Calculated properties

With PBE+U, we obtain for elpasolite CoNaRb₂F₆ a highest spin magnetic moment among all atomic sites of 3.248 Bohr magnetons.
With DFT-PBEsol, we obtain for InCuRuCr (P4mm, tetragonal) (remark: not the ground state) a DOS within ~0.2 eV of E_F of 1.110 states/eV per atom, a ⟨v_F⟩ of 2.173 10⁵ m/s, a spin polarisation in the vicinity of the Fermi level of 48.73 % and a highest spin magnetic moment among all atomic sites of 2.950 Bohr magnetons.
Calculations on ordered AlP₀.₇₅As₀.₂₅ (112̄0) (R3m, rhombohedral) (9.8 Å film) with DFT-PBE yield a mean nearest-neighbour distance of 2.369 Å, a separation of the film's two opposite outermost atomic planes of 8.581 Å and a minimum atomic pair distance r_min of 2.328 Å.
With rev-vdW-DF2, we obtain for Ge₂SbAlTe₅ (P3m1, trigonal) a lattice parameter a of 4.183 Å and a unit-cell parameter c of 16.96 Å.
With optB86b-vdW, we obtain for ZrTa2C3 (Immm) (remark: doubtful: it includes the strain energy of another functional's geometry) a formation energy per atom of -0.81 eV per atom.
Calculations on the (110) surface of GaSnTe2 (P4/mmm) (9.1 Å film) with DFT-PBEsol yield a DOS within ~0.2 eV of E_F of 0.379 states/eV per atom.
Calculations on 3C-carborundum (110) (F4̄3m, cubic) (10.8 Å film, hydrogen-capped) with DFT-PBE yield a distance between the slab's top and bottom atomic planes, not counting H of 9.282 Å and a smallest separation between two non-hydrogen atoms of 1.879 Å.
Calculations on ordered In₀.₈Ga₀.₂Sb (100) (Imm2, orthorhombic) (6.8 Å film) with PW91 (remark: doubtful: it includes the strain energy of another functional's geometry) yield a γ_surf of 0.41 J/m^2.
Calculations on the (001) surface of LiAlO2 (P41212) (9.4 Å film) with DFT-PBE yield a theoretical E_gap of 3.87 eV.
Calculations on an isolated sheet of GaTe (gallium monotelluride) with HSE03 yield an E_vac − E_CBM of 3.59 eV.
Calculations on an isolated sheet of ordered W₀.₅Mo₀.₅O₃ (Pmc2₁, orthorhombic) (1 layer) with DFT (LDA) (remark: doubtful: it includes the strain energy of another functional's geometry) yield an energy of cleavage of 0.29 J/m^2.
With DFT-PBE, we obtain for CoRuTaTi (P4mm, tetragonal) a DOS within ~0.2 eV of E_F of 0.689 states/eV per atom, a ⟨v_F⟩ of 3.000 10⁵ m/s, a spin polarisation in the vicinity of the Fermi level of 29.47 % and a highest spin magnetic moment among all atomic sites of 1.299 Bohr magnetons.